r2SCAN run on Ca2YPd3 (Cmmm) (remark: metallic, and in good metals electrons carry most of the heat) finished: bulk over shear modulus = 2.39, longitudinal sound speed = 4.04 km/s, transverse sound speed = 2.09 km/s, mean sound speed = 2.34 km/s, Debye temperature = 250 K, minimum lattice thermal conductivity = 0.59 W/(m K)
r2SCAN run on SrCuScS3 (No. 11) finished: bulk over shear modulus = 1.68, longitudinal sound speed = 5.47 km/s, transverse sound speed = 3.15 km/s, mean sound speed = 3.49 km/s, Debye temperature = 378 K, minimum lattice thermal conductivity = 0.86 W/(m K)
r2SCAN run on HfTi2Ir3 (No. 123) (remark: metallic, and in good metals electrons carry most of the heat) finished: bulk over shear modulus = 2.76, longitudinal sound speed = 4.83 km/s, transverse sound speed = 2.39 km/s, mean sound speed = 2.68 km/s, Debye temperature = 319 K, minimum lattice thermal conductivity = 0.86 W/(m K)
r²SCAN+U run on Cs2VO(P2O7) (No. 62) finished: bulk over shear modulus = 2.61, longitudinal sound speed = 3.65 km/s, transverse sound speed = 1.84 km/s, mean sound speed = 2.06 km/s, Debye temperature = 234 K, minimum lattice thermal conductivity = 0.60 W/(m K)
r2SCAN run on Zr8In (No. 139) (remark: metallic, and in good metals electrons carry most of the heat) finished: bulk over shear modulus = 2.28, longitudinal sound speed = 4.68 km/s, transverse sound speed = 2.46 km/s, mean sound speed = 2.75 km/s, Debye temperature = 288 K, minimum lattice thermal conductivity = 0.66 W/(m K)
r2SCAN run on Sc3Pt2Au (No. 123) (remark: metallic, and in good metals electrons carry most of the heat) finished: bulk over shear modulus = 3.17, longitudinal sound speed = 4.23 km/s, transverse sound speed = 1.99 km/s, mean sound speed = 2.24 km/s, Debye temperature = 254 K, minimum lattice thermal conductivity = 0.66 W/(m K)
r2SCAN run on Sc6Ge2SiS3 (No. 12) (remark: metallic, and in good metals electrons carry most of the heat) finished: bulk over shear modulus = 1.69, longitudinal sound speed = 6.31 km/s, transverse sound speed = 3.62 km/s, mean sound speed = 4.02 km/s, Debye temperature = 446 K, minimum lattice thermal conductivity = 1.0 W/(m K)
r2SCAN run on CaBiGa2O6 (R3) finished: bulk over shear modulus = 2.14, longitudinal sound speed = 5.85 km/s, transverse sound speed = 3.14 km/s, mean sound speed = 3.51 km/s, Debye temperature = 462 K, minimum lattice thermal conductivity = 1.3 W/(m K)